Calculated properties

Within r2SCAN+rVV10, a free-standing (111) film of 5 cation layers cut from monoclinic (P21/c) Hf0.5Zr0.5O2 (Hf and Zr in alternate planes, with 1 × (O added as a peroxide) on each face per 49 Å² cell) (remark: not checked against measurements) is found to have a spacing between cation layers 1 and 2 (counted from the face with the higher vacuum level) of 2.817 Å, a spacing between cation layers 2 and 3 (counted from the face with the higher vacuum level) of 2.834 Å, a spacing between cation layers 3 and 4 (counted from the face with the higher vacuum level) of 2.833 Å and a spacing between cation layers 4 and 5 (counted from the face with the higher vacuum level) of 2.821 Å.

Within r2SCAN+rVV10, a free-standing (-111) film of 5 cation layers cut from monoclinic (P21/c) ZrO2 (with 1 × (O replaced by 2 Cl) on each face per 44 Å² cell) (remark: not checked against measurements) is found to have a spacing between cation layers 1 and 2 (counted from the surface, mean of both faces) of 3.143 Å and a spacing between cation layers 2 and 3 (counted from the surface, mean of both faces) of 3.170 Å.

Within r2SCAN+rVV10, a (100) slab in vacuum with 4 cation layers cleaved from bulk α-PbO2-type GeO2 (space group Pbcn) (indexed on a 4.3 × 5.3 × 4.8 Å cell, bare) (remark: not checked against measurements) is found to have a spacing between cation layers 1 and 2 (counted from the surface, mean of both faces) of 2.119 Å and a spacing between cation layers 2 and 3 (counted from the surface, mean of both faces) of 2.142 Å.

Within r2SCAN+rVV10, a free-standing (111) film of 5 cation layers cut from monoclinic (P21/c) HfO2 (with 1 × (O added as a peroxide) on each face per 49 Å² cell) (remark: not checked against measurements) is found to have a spacing between cation layers 1 and 2 (counted from the surface, mean of both faces) of 2.805 Å and a spacing between cation layers 2 and 3 (counted from the surface, mean of both faces) of 2.820 Å.

a freestanding (11-20)-oriented film of wurtzite GaN (P63mc, 10 cation layers thick) (with 3 H2O taken up on each face per 29 Å² cell) was studied in r2SCAN+rVV10 (remark: not checked against measurements; some molecules are loosely bound and turn easily; sensitive to the arrangement of H), where its spacing between cation layers 1 and 2 (counted from the face with the higher vacuum level) equals 1.638 Å, its spacing between cation layers 2 and 3 (counted from the face with the higher vacuum level) equals 1.568 Å, its spacing between cation layers 3 and 4 (counted from the face with the higher vacuum level) equals 1.603 Å, its spacing between cation layers 4 and 5 (counted from the face with the higher vacuum level) equals 1.584 Å, its spacing between cation layers 5 and 6 (counted from the face with the higher vacuum level) equals 1.597 Å and its spacing between cation layers 6 and 7 (counted from the face with the higher vacuum level) equals 1.584 Å.

Within r2SCAN+rVV10, a freestanding (01-12)-oriented α-Al2O3 (corundum structure, R-3c) film 7 cation layers thick (indexed on a 4.8 × 4.8 × 13.0 Å cell, bare) (remark: not checked against measurements) is found to have a spacing between cation layers 1 and 2 (counted from the face with the higher vacuum level) of 1.874 Å, a spacing between cation layers 2 and 3 (counted from the face with the higher vacuum level) of 1.453 Å, a spacing between cation layers 3 and 4 (counted from the face with the higher vacuum level) of 2.047 Å, a spacing between cation layers 4 and 5 (counted from the face with the higher vacuum level) of 1.405 Å, a spacing between cation layers 5 and 6 (counted from the face with the higher vacuum level) of 2.116 Å and a spacing between cation layers 6 and 7 (counted from the face with the higher vacuum level) of 1.277 Å.

a free-standing (110) film of 12 cation layers cut from zinc blende (F-43m) AlN (indexed on a 4.4 × 4.4 × 4.4 Å cell, bare) was studied in r2SCAN+rVV10 (remark: not checked against measurements), where its spacing between cation layers 1 and 2 (counted from the surface, mean of both faces) equals 1.303 Å, its spacing between cation layers 2 and 3 (counted from the surface, mean of both faces) equals 1.603 Å, its spacing between cation layers 3 and 4 (counted from the surface, mean of both faces) equals 1.526 Å, its spacing between cation layers 4 and 5 (counted from the surface, mean of both faces) equals 1.548 Å, its spacing between cation layers 5 and 6 (counted from the surface, mean of both faces) equals 1.541 Å and its spacing between cation layers 6 and 7 (counted from the surface, mean of both faces) equals 1.543 Å.

Within r2SCAN+rVV10, a freestanding (11-20)-oriented film of wurtzite ZnO (P63mc, 10 cation layers thick) (with 1 × (O added as a peroxide) on each face per 29 Å² cell) (remark: not checked against measurements) is found to have a spacing between cation layers 1 and 2 (counted from the surface, mean of both faces) of 1.582 Å, a spacing between cation layers 2 and 3 (counted from the surface, mean of both faces) of 1.639 Å, a spacing between cation layers 3 and 4 (counted from the surface, mean of both faces) of 1.598 Å, a spacing between cation layers 4 and 5 (counted from the surface, mean of both faces) of 1.624 Å and a spacing between cation layers 5 and 6 (counted from the surface, mean of both faces) of 1.604 Å.

Within r2SCAN+rVV10, a free-standing (01-11) film of 4 cation layers cut from hexagonal (P-3m1) La2O3 (indexed on a 3.9 × 3.9 × 6.1 Å cell, bare) (remark: not checked against measurements) is found to have a spacing between cation layers 1 and 2 (counted from the surface, mean of both faces) of 2.920 Å and a spacing between cation layers 2 and 3 (counted from the surface, mean of both faces) of 3.014 Å.

a free-standing (001) film of 7 cation layers cut from α-PbO2-type (Pbcn) TiO2 (indexed on a 4.5 × 5.5 × 4.9 Å cell, bare) was studied in r2SCAN+rVV10 (remark: not checked against measurements), where its spacing between cation layers 1 and 2 (counted from the surface, mean of both faces) equals 2.367 Å, its spacing between cation layers 2 and 3 (counted from the surface, mean of both faces) equals 2.484 Å and its spacing between cation layers 3 and 4 (counted from the surface, mean of both faces) equals 2.429 Å.